Computed values

Al2Ga2GeO8 (001) surface (C2/m), 7.6 Å film | DFT-LDA | ionization potential (IP) 7.01 eV
ordered Ge0.25Si0.75 (11-20) surface (R3m), 7.8 Å film, hydrogen-capped | r2SCAN+rVV10 | ionization potential (IP) 4.79 eV
wurtzite InP (P63mc), (10-10) surface, 7.2 Å film | HSE06@PBE | ionization potential (IP) 5.57 eV; vs measured: InP (phase not stated): ionisation energy 5.69 eV (photothreshold)
ordered Mg0.5Cd0.5Te (11-20) surface (R3m), 11.4 Å film | DFT (PBEsol) | ionization potential (IP) 5.53 eV
MgZn3O4 (P3m1), (11-20) surface, 6.6 Å film | DFT (PBE) | ionization potential (IP) 5.87 eV
ordered Ge0.8Si0.2 (100) surface (C2/m), 17.2 Å film, hydrogen-capped | DFT (PBEsol) | ionization potential (IP) 4.39 eV
Ba2O3Pd (010) surface (Immm), 4.1 Å film | DFT (PBE) | ionization potential (IP) 3.01 eV
AlAs3GaIn (100) surface (Imm2), 4.1 Å film | PBEsol+D3 | ionization potential (IP) 5.20 eV
BGaP2 (11-20) surface (P3m1), 3.5 Å film | HSE06@PBE | ionization potential (IP) 6.02 eV
Zn2SSe (P3m1), (11-20) surface, 3.9 Å film | RPBE | ionization potential (IP) 6.08 eV
GdCl3 (gadolinium trichloride) (P63/m), (0001) slab, 6.1 Å film | DFT (PBE) | ionization potential (IP) 7.11 eV
Na2Te (disodium telluride) (Fm-3m), (110) slab, 10.2 Å film | DFT (PBEsol) | ionization potential (IP) 4.70 eV
InN (F-43m), (110) surface, 10.6 Å film | DFT (PBE) | ionization potential (IP) 5.21 eV
ordered Cd0.25Hg0.25Zn0.5S (010) surface (Cm), 9.9 Å film | r2SCAN meta-GGA | ionization potential (IP) 6.10 eV
KGaF4 (potassium tetrafluorogallate) (I-4m2), (100) slab, 3.7 Å film | DFT-LDA | ionization potential (IP) 8.15 eV
ordered GaP0.5As0.5 (11-20) surface (P3m1), 3.9 Å film | revPBE | ionization potential (IP) 5.58 eV